Task: estimate the AM05 result for the (1 0 0) surface of SrMg2InSn intermetallic (space group I4mm) (film 9.3 angstroms in thickness) (remark: doubtful).
Answer: D(E) averaged from about 0.2 eV below to about 0.2 eV above E_F 0.354 states/eV per atom

Task: estimate the HSE06 result for the (1 1 0) surface of RuIr8 intermetallic (space group I4/mmm) (film 17.2 angstroms in thickness).
Answer: D(E) averaged from about 0.2 eV below to about 0.2 eV above E_F 0.686 states/eV per atom